Simulation summary

r2SCAN on HSE06 geometries run on β-silicon nitride, Y on the Si site, charge -2, spin 1/2, about Cs symmetry, nucleus: N with 3 Si at 1.71 to 1.76 Å, 3.25 Å from the atom with the most spin (remark: this charge is never the stable one) finished: ¹⁴N nuclear quadrupole coupling constant = -1.88 MHz, Voronoi spin population of the atom = 0.079 electrons